DFT results

Formula	Symmetry	Method	Result
monoclinic SSe2Ta2	P21/m	r2SCAN	unscreened plasma energy of free electrons 2.06 eV; least unscreened plasma energy over polarisations 1.19 eV; lowest plasmon 21.72 eV; sunlight absorbed by an opaque piece 60 %; daylight through a 10 nm film 42 %; width of hyperbolic range 0.00 eV
monoclinic CaGa2Zn3	C2/m	r2SCAN	unscreened plasma energy of free electrons 4.74 eV; least unscreened plasma energy over polarisations 3.29 eV; lowest plasmon 12.66 eV; plasmonic quality −ε1/ε2 at 633 nm 0.11; sunlight absorbed by an opaque piece 36 %; daylight through a 10 nm film 18 %
Nb6RuIr	Pm-3	r2SCAN	unscreened plasma energy of free electrons 4.65 eV; lowest plasmon 16.16 eV; plasmonic quality −ε1/ε2 at 633 nm 0.12; sunlight absorbed by an opaque piece 33 %; daylight through a 10 nm film 10 %; mean interband ε2 from 800 to 2500 nm 60
trigonal B4Pt6Sr	P-3m1	r2SCAN	unscreened plasma energy of free electrons 4.26 eV; least unscreened plasma energy over polarisations 4.07 eV; lowest plasmon 15.82 eV; plasmonic quality −ε1/ε2 at 633 nm 0.14; sunlight absorbed by an opaque piece 48 %; daylight through a 10 nm film 35 %
LaNiAu	C2/m	r2SCAN	unscreened plasma energy of free electrons 3.23 eV; least unscreened plasma energy over polarisations 3.09 eV; lowest plasmon 11.57 eV; plasmonic quality −ε1/ε2 at 633 nm 0.11; sunlight absorbed by an opaque piece 43 %; daylight through a 10 nm film 27 %
tetragonal In2NSr4	I41/amd	r2SCAN	unscreened plasma energy of free electrons 2.09 eV; least unscreened plasma energy over polarisations 1.15 eV; lowest plasmon 6.95 eV; sunlight absorbed by an opaque piece 54 %; daylight through a 10 nm film 31 %; width of hyperbolic range 0.10 eV
hexagonal Au2ScZn3	P6/mmm	r2SCAN	unscreened plasma energy of free electrons 4.31 eV; least unscreened plasma energy over polarisations 3.22 eV; lowest plasmon 8.82 eV; plasmonic quality −ε1/ε2 at 633 nm 0.19; sunlight absorbed by an opaque piece 37 %; daylight through a 10 nm film 33 %
CeCrOS2	C2/m	r2SCAN	unscreened plasma energy of free electrons 0.60 eV; least unscreened plasma energy over polarisations 0.43 eV; lowest plasmon 17.20 eV; sunlight absorbed by an opaque piece 73 %; daylight through a 10 nm film 55 %; width of hyperbolic range 0.00 eV
rhombohedral SScSeZr	R3m	r2SCAN	unscreened plasma energy of free electrons 3.83 eV; least unscreened plasma energy over polarisations 3.48 eV; lowest plasmon 19.79 eV; plasmonic quality −ε1/ε2 at 633 nm 0.23; sunlight absorbed by an opaque piece 45 %; daylight through a 10 nm film 34 %
LaHfCuAs3	P21/m	r2SCAN	unscreened plasma energy of free electrons 2.45 eV; least unscreened plasma energy over polarisations 1.77 eV; lowest plasmon 16.13 eV; sunlight absorbed by an opaque piece 57 %; daylight through a 10 nm film 37 %; width of hyperbolic range 0.00 eV
BaBi2As2	R-3m	r²SCAN+rVV10	unscreened plasma energy of free electrons 3.94 eV; least unscreened plasma energy over polarisations 1.52 eV; lowest plasmon 12.14 eV; sunlight absorbed by an opaque piece 50 %; daylight through a 10 nm film 29 %; width of hyperbolic range 0.07 eV
FeNbN	P4/nmm	r2SCAN	unscreened plasma energy of free electrons 4.79 eV; least unscreened plasma energy over polarisations 2.39 eV; lowest plasmon 16.57 eV; sunlight absorbed by an opaque piece 45 %; daylight through a 10 nm film 25 %; width of hyperbolic range 0.24 eV
hexagonal AgScZn	P63/mmc	r2SCAN	unscreened plasma energy of free electrons 4.50 eV; least unscreened plasma energy over polarisations 4.02 eV; lowest plasmon 11.85 eV; plasmonic quality −ε1/ε2 at 633 nm 0.48; sunlight absorbed by an opaque piece 37 %; daylight through a 10 nm film 34 %
monoclinic InPdPt	P21/m	r2SCAN	unscreened plasma energy of free electrons 6.46 eV; least unscreened plasma energy over polarisations 6.08 eV; plasmonic quality −ε1/ε2 at 633 nm 0.45; sunlight absorbed by an opaque piece 35 %; daylight through a 10 nm film 33 %; width of hyperbolic range 0.00 eV
tetragonal GdNpRu2	P4/mmm	r2SCAN	unscreened plasma energy of free electrons 4.76 eV; least unscreened plasma energy over polarisations 4.30 eV; lowest plasmon 12.10 eV; plasmonic quality −ε1/ε2 at 633 nm 0.14; sunlight absorbed by an opaque piece 39 %; daylight through a 10 nm film 21 %
hexagonal Ge3LaRh6Sb	P-6m2	r2SCAN	unscreened plasma energy of free electrons 3.26 eV; least unscreened plasma energy over polarisations 2.95 eV; lowest plasmon 16.81 eV; sunlight absorbed by an opaque piece 46 %; daylight through a 10 nm film 23 %; width of hyperbolic range 0.00 eV
rhombohedral Mg4Pt3	R-3m	r2SCAN	unscreened plasma energy of free electrons 5.13 eV; least unscreened plasma energy over polarisations 4.40 eV; lowest plasmon 12.72 eV; plasmonic quality −ε1/ε2 at 633 nm 0.60; sunlight absorbed by an opaque piece 31 %; daylight through a 10 nm film 26 %
tetragonal Co2GaMg	P4/mmm	r2SCAN	unscreened plasma energy of free electrons 4.11 eV; least unscreened plasma energy over polarisations 3.91 eV; lowest plasmon 16.57 eV; plasmonic quality −ε1/ε2 at 633 nm 0.10; sunlight absorbed by an opaque piece 45 %; daylight through a 10 nm film 24 %
V8Pt	I4/mmm	r2SCAN	unscreened plasma energy of free electrons 4.60 eV; least unscreened plasma energy over polarisations 4.03 eV; lowest plasmon 10.55 eV; plasmonic quality −ε1/ε2 at 633 nm 0.19; sunlight absorbed by an opaque piece 35 %; daylight through a 10 nm film 19 %
orthorhombic In3Rh2Ti2Zr	Amm2	r2SCAN	unscreened plasma energy of free electrons 2.75 eV; least unscreened plasma energy over polarisations 1.97 eV; lowest plasmon 13.50 eV; plasmonic quality −ε1/ε2 at 633 nm 0.06; sunlight absorbed by an opaque piece 41 %; daylight through a 10 nm film 21 %
cubic AsPdSn	F-43m	r2SCAN	unscreened plasma energy of free electrons 6.14 eV; lowest plasmon 15.86 eV; plasmonic quality −ε1/ε2 at 633 nm 0.14; sunlight absorbed by an opaque piece 40 %; daylight through a 10 nm film 20 %; mean interband ε2 from 800 to 2500 nm 12
orthorhombic CaCu	Pnma	r2SCAN	unscreened plasma energy of free electrons 4.50 eV; least unscreened plasma energy over polarisations 3.59 eV; lowest plasmon 8.91 eV; plasmonic quality −ε1/ε2 at 633 nm 1.0; sunlight absorbed by an opaque piece 31 %; daylight through a 10 nm film 44 %
rhombohedral BHf2In	R-3m	r2SCAN	unscreened plasma energy of free electrons 4.71 eV; least unscreened plasma energy over polarisations 3.33 eV; lowest plasmon 15.75 eV; sunlight absorbed by an opaque piece 47 %; daylight through a 10 nm film 26 %; width of hyperbolic range 0.00 eV
tetragonal CrPd2Rh	P4/mmm	r2SCAN	unscreened plasma energy of free electrons 5.36 eV; least unscreened plasma energy over polarisations 5.23 eV; lowest plasmon 8.51 eV; plasmonic quality −ε1/ε2 at 633 nm 0.93; sunlight absorbed by an opaque piece 26 %; daylight through a 10 nm film 24 %
rhombohedral CuMg3Zn8	R3m	r2SCAN	unscreened plasma energy of free electrons 5.98 eV; lowest plasmon 12.26 eV; plasmonic quality −ε1/ε2 at 633 nm 0.51; sunlight absorbed by an opaque piece 25 %; daylight through a 10 nm film 10 %; width of hyperbolic range 0.00 eV
ZrAuZn11	C2/m	r2SCAN	unscreened plasma energy of free electrons 5.02 eV; least unscreened plasma energy over polarisations 4.17 eV; lowest plasmon 12.91 eV; plasmonic quality −ε1/ε2 at 633 nm 0.02; sunlight absorbed by an opaque piece 37 %; daylight through a 10 nm film 19 %
tetragonal Nb6PdTa	I4/mmm	r2SCAN	unscreened plasma energy of free electrons 4.76 eV; least unscreened plasma energy over polarisations 3.85 eV; lowest plasmon 12.14 eV; plasmonic quality −ε1/ε2 at 633 nm 0.48; sunlight absorbed by an opaque piece 29 %; daylight through a 10 nm film 15 %
rhombohedral NiOs3Sc2	R-3m	r2SCAN	unscreened plasma energy of free electrons 3.96 eV; least unscreened plasma energy over polarisations 2.20 eV; lowest plasmon 16.73 eV; plasmonic quality −ε1/ε2 at 633 nm 0.08; sunlight absorbed by an opaque piece 35 %; daylight through a 10 nm film 12 %
tetragonal Cu6Ge2Y	P4/mmm	r2SCAN	unscreened plasma energy of free electrons 5.67 eV; least unscreened plasma energy over polarisations 5.51 eV; lowest plasmon 15.15 eV; plasmonic quality −ε1/ε2 at 633 nm 0.50; sunlight absorbed by an opaque piece 35 %; daylight through a 10 nm film 33 %
tetragonal LaNi4P2	P42/mnm	r2SCAN	unscreened plasma energy of free electrons 2.69 eV; least unscreened plasma energy over polarisations 2.51 eV; lowest plasmon 16.04 eV; plasmonic quality −ε1/ε2 at 633 nm 0.01; sunlight absorbed by an opaque piece 46 %; daylight through a 10 nm film 33 %
monoclinic CuPt3Zn	C2/c	r2SCAN	unscreened plasma energy of free electrons 5.51 eV; least unscreened plasma energy over polarisations 4.10 eV; plasmonic quality −ε1/ε2 at 633 nm 0.33; sunlight absorbed by an opaque piece 33 %; daylight through a 10 nm film 21 %; width of hyperbolic range 0.00 eV
orthorhombic Rh3Ru3Ta2	Pmmm	r2SCAN	unscreened plasma energy of free electrons 5.90 eV; least unscreened plasma energy over polarisations 5.09 eV; lowest plasmon 10.26 eV; sunlight absorbed by an opaque piece 35 %; daylight through a 10 nm film 13 %; width of hyperbolic range 0.00 eV